DFT results

the reaction N2O* → N2* + O* on Mo(110) by RPBE//rev-vdW-DF2 (remark: it probably has a faster way to split; no saddle, as the path falls straight to the products; a reactant or product has no intact minimum) => energy of the proposed path's top relative to the gas-phase reactant -1.90 eV
dissociation of adsorbed SiH2Cl2 into adsorbed SiHCl2 and H on Ru(0001) by rev-vdW-DF2 (remark: this method missed its lab check; it probably has a faster way to split; no saddle, as the path falls straight to the products; a reactant or product has no intact minimum) => energy of the proposed path's top relative to the gas-phase reactant -0.47 eV
H2O2(ads) → 2 OH(ads) on W(110) by r2SCAN+rVV10//rev-vdW-DF2 (remark: the same calculation in rev-vdW-DF2 missed its lab check; no saddle, as the path falls straight to the products; a reactant or product has no intact minimum) => energy of the proposed path's top relative to the gas-phase reactant -2.69 eV
splitting of surface-bound HCl into adsorbed chlorine and hydrogen atoms on Rh(211) by optB88-vdW//rev-vdW-DF2 (remark: the same calculation in rev-vdW-DF2 missed its lab check; no saddle, as the path falls straight to the products; a reactant or product has no intact minimum) => energy of the proposed path's top relative to the gas-phase reactant -0.46 eV
elementary step IrH(CO)4* + * → IrH(CO)3* + CO* on Ir(111) by rev-vdW-DF2 (remark: this method missed its lab check; it probably has a faster way to split; no saddle, as the path falls straight to the products; a reactant or product has no intact minimum) => energy of the proposed path's top relative to the gas-phase reactant -3.24 eV
elementary step Al(CH3)Cl2* + * → AlCl2* + CH3* on Co(0001) by rev-vdW-DF2 (remark: this method missed its lab check; no saddle, as the path falls straight to the products; a reactant or product has no intact minimum) => energy of the proposed path's top relative to the gas-phase reactant -1.42 eV
reaction CuCl* → Cu* + Cl* on Al-terminated θ-CuAl2(001) precovered with 4.1 CH3 per nm², simulation cell of 1.46 nm² in the surface plane by rev-vdW-DF2 (remark: this method missed its lab check on clean surfaces' barriers; the surface itself rearranges; no saddle, as the path falls straight to the products) => energy of the proposed path's top relative to the gas-phase reactant -3.22 eV
Si2H6(ads) → 2 SiH3(ads) on TaSi2(10-12) with Si termination by optB88-vdW//rev-vdW-DF2 (remark: the same calculation in rev-vdW-DF2 missed its lab check; it probably has a faster way to split; no saddle, as the path falls straight to the products) => energy of the proposed path's top relative to the gas-phase reactant -0.86 eV